First-principles data

Task: estimate the hybrid DFT (HSE06) result for Ca2PtIn (P4/mmm) (remark: doubtful: it relaxed to a cell whose proportions differ from the given one's by over 8%).
Answer: elastic modulus C13 35.35 GPa, elastic modulus C33 53.15 GPa, elastic modulus C44 32.30 GPa, Poisson's ratio νH in the Hill approximation 0.286, polycrystalline longitudinal elastic wave velocity vl 3.318 km s⁻¹ and vt (polycrystal) 1.817 km s⁻¹

Q: What does DFT (PBEsol) give for Cu2IrMg (P4/mmm)?
A: The elastic modulus C13 is 149.4 GPa, the elastic modulus C33 is 201.9 GPa, the elastic modulus C44 is 116.8 GPa, the Drude plasma energy ħω_p averaged over directions is 6.038 eV, the ħω_p,ab is 6.143 eV and the ħω_p,c is 5.824 eV.

Task: estimate the DFT (PBEsol) result for BiBa2Li2As (P-6m2).
Answer: elastic modulus C13 20.94 GPa, elastic modulus C33 47.89 GPa, elastic modulus C44 27.78 GPa, Poisson's ratio νH in the Hill approximation 0.203, polycrystalline longitudinal elastic wave velocity vl 3.520 km s⁻¹ and vt (polycrystal) 2.148 km s⁻¹

Q: What does DFT (PBEsol) give for AlZnBa2 (P4/mmm)?
A: The elastic modulus C13 is 18.50 GPa, the elastic modulus C33 is 38.33 GPa, the elastic modulus C44 is 24.06 GPa, the Drude plasma energy ħω_p averaged over directions is 3.766 eV, the ħω_p,ab is 3.520 eV and the ħω_p,c is 4.216 eV.